crystal  space group  system  method  remark  result
gas-phase reaction Cu(OtBu) → Cu + OtBu  -  -  ωB97M(2)//PBE0-D3(BJ)  not checked against measurements  bond dissociation enthalpy at 298 K 271.3 kJ/mol
Li2CdSn  Fm-3m  -  PBEsol + Boltzmann transport with electron-phonon scattering  the same calculation in r2SCAN missed its lab check; the lattice has imaginary phonons at 295 K in one or more functionals  phonon-limited resistivity at 295 K 18.2 μΩ cm; electron mean free path at 295 K, as ρλ over the phonon-limited resistivity 6.39 nm
a-InGaZnO (In:Ga:Zn = 10:1:1)  -  O atom (bonded to 4 In at 2.19 to 2.30 Å), defect-free, melt-quenched sample 3  HSE06 on r2SCAN geometries  such values missed their lab check; a learned potential made the glass  quadrupole coupling C_Q of ¹⁷O 2.69 MHz
fifth transition state in the aqueous cleavage of the Si-Si bond of SiH2(OH)-Si(OH)3 (a cluster model of silicon) by HF2⁻  -  3 further explicit waters, etchant at 1 mol/L, associative path; at this point: 2 H transfers  ωB97M-V/SMD//B3LYP-D4  -  intrinsic atomic orbital charge on the central Si 1.44 e; intrinsic atomic orbital charge on the leaving Si 1.05 e
rearranged configuration of F-bearing a-SiO2 after F-for-O substitution (4.1 O nm⁻², 2 F per O)  -  reaction O(surface) + 2 HF(g) → 2 F(surface) + H2O(g), lateral cell area of 1.45 nm²  RPBE//r2SCAN+rVV10  not checked against measurements; a rebuilt layer, which a real surface needn't reach; one patch of a glass that a learned potential made  mean reaction energy (from zero up to this coverage) -0.85 eV; mean reaction energy (from 2.8 per nm² up to this coverage) -0.79 eV
gaseous LiCl  -  name: lithium chloride  B2GP-PLYP-D3(BJ)//ωB97X-D3(BJ)  -  adiabatic electron affinity 0.59 eV
a-InGaZnO (In:Ga:Zn = 2:1:1)  -  O atom (bonded to 3 In and 1 Zn; 3.95 Å from the defect) at an O vacancy holding one H (charge +1; as H on metal; the missing O was bonded to 2 In and 1 Ga; nearest metals In at 2.1 Å, In at 2.4 Å, Zn at 2.6 Å, Ga at 2.7 Å and Zn at 3.1 Å)  HSE06 on r2SCAN geometries  such values missed their lab check; a learned potential made the glass  quadrupole coupling C_Q of ¹⁷O -2.68 MHz
beta-N4Si3  -  N_{Si}, net magnetization 0 μB (q = -3), 1 μB (q = -4), metastable geometry for q = -3  DD-r2SCAN  one charge is never the lowest (negative U); the same atoms are lower as another defect; an unsure charge correction  mass-weighted displacement ΔQ between the charge states (-3/-4) 3.97 amu^½ Å; largest displacement of an atom between the charge states (-3/-4) 0.69 Å
reaction Rh(cod)(Cp)* → Rh(cyclo[CH2CH2CHCHCH2CHCHCH])(Cp)* + H* on Rh(111)  -  cod: 1,5-cyclooctadiene  harmonic transition-state theory on r2SCAN+rVV10//rev-vdW-DF2  the same calculation in rev-vdW-DF2 missed its lab check on barriers; the slab's lower magnetic state isn't used  log10 of the forward rate constant in s⁻¹ (200 °C) 5.2; log10 of the forward rate constant in s⁻¹ (300 °C) 6.6; log10 of the forward rate constant in s⁻¹ (400 °C) 7.6; log10 of the reaction probability per collision from the gas (300 °C) 0.0
trimethylindium (TMIn) adsorbed on a bare Ru(0001) slab  -  coverage 0.99 per nm², reacted: split into InCH3 (on Ru) and 2 × CH3 (on Ru), 2 In-C bonds opened  vdW-DF2  the same calculation in r2SCAN+rVV10 missed its lab check  reactive adsorption energy from the gas (negative if exothermic) -2.23 eV
amorphous Ga-Zn mixed oxide with a molar Ga-to-Zn ratio of 1:1  -  Ga atom (bonded to 4 O; 3.15 Å from the defect) at an O vacancy (charge +2; the missing O was bonded to 1 Ga and 3 Zn; nearest metals Zn at 2.0 Å, Zn at 2.3 Å, Zn at 2.5 Å, Ga at 3.2 Å and Ga at 3.2 Å)  LAK on r2SCAN geometries  such values missed their lab check; a learned potential made the glass; includes a lasting rearrangement of the glass; the sign means little, as η is near 1  quadrupole coupling C_Q of ⁷¹Ga 17.4 MHz
gas-phase dissociative ionization e⁻ + Nb(NtBu)Br2 → Nb(NtBu)Br + Br⁺ + 2 e⁻  -  -  B2GP-PLYP-D3(BJ)//ωB97X-D3(BJ)  not checked against measurements  thermochemical threshold energy at 0 K 16.11 eV
gas-phase dissociative ionization e⁻ + Mo(NtBu)2(OH)2 → Mo(NtBu)(OH)2 + NtBu⁺ (rearranged) + 2 e⁻  -  -  PBE0-D3(BJ)//ωB97X-D3(BJ)  not checked against measurements; a ground state's spin is unsure  thermochemical threshold energy at 0 K 10.54 eV
a-InGaZnO4 cooled at a rate of 270 × 10¹² K/s  -  O atom (bonded to 2 Ga and 1 Zn; 3.58 Å from the defect) at an O vacancy (charge +2; the missing O was bonded to 3 In and 1 Ga; nearest metals In at 2.0 Å, In at 2.2 Å, Ga at 2.8 Å, In at 2.8 Å and In at 3.5 Å)  LAK on r2SCAN geometries  such values missed their lab check; a learned potential made the glass; the structure isn't a minimum in HSE06; includes a lasting rearrangement of the glass  quadrupole coupling C_Q of ¹⁷O 4.07 MHz
the (311) twin boundary in C11b WSi2  -  -  LAK + Landauer transport  the same calculation in r2SCAN missed its lab check on pure metals' clean boundaries; sensitive to the cell, as the crystal has few channels  specific resistance 15.1 fΩ m²; mean electron reflection probability 66.4 %; Landauer conductance per area 0.04406 ×10¹⁵ S/m²
IrF6* → IrF5* + F* on Ir(111) precovered with 7.8 Si/nm²  -  simulation cell of 1.03 nm² in the surface plane  rev-vdW-DF2  this method missed its lab check on clean surfaces' barriers; the surface itself rearranges; an adsorbed state may be short-lived; it may split as it lands; further bonds break past the saddle  activation barrier from the adsorbed reactant 0.00 eV